Calculated properties

According to HISS, a Si vacancy near the 4H-SiC/nitrided SiO2 interface, polar faces (3.2 Å into the 4H-SiC from interface 1, the Si face, (0001), of 4H-SiC against nitrided SiO2) (remark: one site in one model; shallow levels aren't counted; the defect moves or rebonds away from this site; its rebonding leaves an atom further out short of a bond; a broken-symmetry spin state) has a stable charge with the Fermi level at the VBM of 4H-SiC of 2 e and a stable charge with the Fermi level at the CBM of 4H-SiC of -3 e.